| formula | case | functional | remark | quadrupole coupling C_Q of ¹⁷O [MHz] |
|---|---|---|---|---|
| amorphous-phase InGaZnO4 | O atom (bonded to 1 In, 1 Ga and 2 Zn; 2.68 Å from the defect) at an O vacancy with one H 2.1 Å away (charge -1; as H on metal; the missing O was bonded to 1 Ga and 2 Zn; the metals nearest to the vacant site are Zn at 1.4 Å, Ga at 1.6 Å, Zn at 2.8 Å, Zn at 3.4 Å and Zn at 3.6 Å) | HSE06 on r2SCAN geometries | such values missed their lab check; a learned potential made the glass; metals trap two of the electrons, and in HSE06 such forms are almost never as stable as charge +1 | 4.40 |